Computed values

β-Si₃N₄, N-on-Si antisite, in the q = -1 charge state by DFT (r2SCAN) => Bader charge of N (one atom 0.6 Å from the defect's centre) 0.04 e, Bader charge of N (one atom 1.4 Å from the defect's centre, the lower in value of 2 sorts there) -1.34 e, Bader charge of N (one atom 1.4 Å from the defect's centre, the higher in value of 2 sorts there) -1.25 e, Bader charge of N (one atom 2.0 Å from the defect's centre) -2.07 e, Bader charge of N (one atom 2.4 Å from the defect's centre) -2.18 e, Bader charge of Si (mean over 4 atoms 2.8 Å from the defect's centre) 3.06 e